Within DFT-HSE06, interstitial N complexed with a Fe-for-Ga substitution (Nᵢ–Fe_Ga) in GaN (charge +2, spin 2, about C1 symmetry, nucleus: Ga with 4 N at 1.93 to 1.97 Å, 3.19 Å from the atom with the most spin) (remark: may be spin-contaminated; the isotropic part lacks core polarization) is found to have a ⁶⁹Ga A-tensor eigenvalue of least magnitude of 6.76 MHz, a ⁶⁹Ga A-tensor eigenvalue of intermediate magnitude of 7.53 MHz and a principal value of A(⁶⁹Ga) with the greatest magnitude of 10.9 MHz.